First-principles data

Sc3IrPd2Sn3 (P-62m, hexagonal) by r²SCAN → DOS at EF with SOC 0.34 per eV per atom
YPtZnAl2 (I4mm) by r²SCAN → DOS at EF with SOC 0.43 per eV per atom, cohesive energy per atom with spin-orbit coupling (SOC) 4.42 eV per atom
La2Mg4IrPt (Amm2, orthorhombic) by r²SCAN → DOS at EF with SOC 0.58 per eV per atom, cohesive energy per atom with spin-orbit coupling (SOC) 3.87 eV per atom
Pd2InBi (P4/mmm) by r²SCAN → DOS at EF with SOC 0.39 per eV per atom
PtCu7 (Fm-3m) by r²SCAN → DOS at EF with SOC 0.25 per eV per atom, cohesive energy per atom with spin-orbit coupling (SOC) 4.14 eV per atom
Sc2Mg2Hf3 (Cmmm, orthorhombic) by r²SCAN → DOS at EF with SOC 1.10 per eV per atom, cohesive energy per atom with spin-orbit coupling (SOC) 4.16 eV per atom
ScHf5Fe6 (Immm, orthorhombic) by r²SCAN → DOS at EF with SOC 0.19 per eV per atom, cohesive energy per atom with spin-orbit coupling (SOC) 5.26 eV per atom
YMg2Pt2 (I4/mmm, tetragonal) by r²SCAN → DOS at EF with SOC 0.45 per eV per atom, cohesive energy per atom with spin-orbit coupling (SOC) 4.46 eV per atom
Hf2Rh3Zn2 (C2/m) by r²SCAN → DOS at EF with SOC 0.37 per eV per atom, cohesive energy per atom with spin-orbit coupling (SOC) 5.16 eV per atom
Nd3Os (Pnma) by r²SCAN → DOS at EF with SOC 0.86 per eV per atom
Mg2RuIrP2 (Ibam) by r²SCAN → DOS at EF with SOC 0.32 per eV per atom, cohesive energy per atom with spin-orbit coupling (SOC) 4.37 eV per atom
BaAuAl2 (R3m, rhombohedral) by r²SCAN → DOS at EF with SOC 0.61 per eV per atom
BaIr2Sb2 (P21/m, monoclinic) by r²SCAN → DOS at EF with SOC 0.49 per eV per atom
ScMg2ZrCu2Au2 (P-4m2, tetragonal) by r²SCAN → DOS at EF with SOC 0.59 per eV per atom
WRh6Pt (C2/m, monoclinic) by r²SCAN → DOS at EF with SOC 1.17 per eV per atom, cohesive energy per atom with spin-orbit coupling (SOC) 5.68 eV per atom
Pd3Pt4Sn (Pmma) by r²SCAN → DOS at EF with SOC 0.89 per eV per atom
MgHf3Zn4 (Pmmm) by r²SCAN → DOS at EF with SOC 0.51 per eV per atom, cohesive energy per atom with spin-orbit coupling (SOC) 3.40 eV per atom
K2Ni2PuS4 (C2/m) by r²SCAN → DOS at EF with SOC 0.51 per eV per atom
CaNiPtGe2 (I-4m2, tetragonal) by r²SCAN → DOS at EF with SOC 0.58 per eV per atom
YbCo5P3 (Pnma, orthorhombic) by r²SCAN → DOS at EF with SOC 0.78 per eV per atom
La2Pt4AlSi3 (P-4m2, tetragonal) by r²SCAN → DOS at EF with SOC 0.49 per eV per atom, cohesive energy per atom with spin-orbit coupling (SOC) 5.78 eV per atom
TaCo2B2 (Cmc21, orthorhombic) by r²SCAN → DOS at EF with SOC 0.67 per eV per atom, cohesive energy per atom with spin-orbit coupling (SOC) 6.29 eV per atom
Ta2RhTe6 (C2/m, monoclinic) by r2SCAN+rVV10 → DOS at EF with SOC 0.43 per eV per atom
La4SnGeO (Cmcm, orthorhombic) by r²SCAN → DOS at EF with SOC 0.72 per eV per atom
NpCo2 (R3m, rhombohedral) by r²SCAN → DOS at EF with SOC 1.47 per eV per atom
Zr2RhIr (Cmcm, orthorhombic) by r²SCAN → DOS at EF with SOC 0.38 per eV per atom, cohesive energy per atom with spin-orbit coupling (SOC) 6.64 eV per atom
kappa-phase Hf9Mo4Co by r²SCAN → DOS at EF with SOC 0.86 per eV per atom
AgCu2AsTe4 (I-42m, tetragonal) by r2SCAN+rVV10 → DOS at EF with SOC 0.14 per eV per atom
ZrTiAuN (Cmcm, orthorhombic) by r²SCAN → DOS at EF with SOC 0.30 per eV per atom
Sc3Zr3MnTe2 (P-62m, hexagonal) by r²SCAN → DOS at EF with SOC 0.63 per eV per atom
Ti3Sn (Pm-3m, cubic) by r²SCAN → DOS at EF with SOC 0.82 per eV per atom
HfTeSe (P3m1) by r2SCAN+rVV10 → DOS at EF with SOC 0.10 per eV per atom